Calculated properties

Crystal	System	Theory	Remark	Total resistivity at 8 nm trench width [μΩ-cm]	Total resistivity at 10 nm trench width [μΩ-cm]	Total resistivity at 15 nm trench width [μΩ-cm]	Total resistivity at 20 nm trench width [μΩ-cm]	Total resistivity at 50 nm trench width [μΩ-cm]
a polycrystalline fcc Au interconnect line with no liner	trench twice as deep as wide, 295 K, diffuse walls, grains as long as the conductor is wide	r²SCAN + a Boltzmann-Landauer line model	not checked against measurements; some of the line model's inputs missed their lab checks; the functionals differ widely on the bulk resistivity; the grain boundaries' resistance may not be converged; the grain boundaries' resistance may depend on the cell	13.5	11.4	8.50	7.05	4.45
polycrystalline C54 TiSi2 interconnect line with no liner	trench twice as deep as wide, 295 K, diffuse walls, grains as long as the conductor is wide	r²SCAN + a Boltzmann-Landauer line model	not checked against measurements; some of the line model's inputs missed their lab checks	48.2	40.7	30.7	25.7	16.8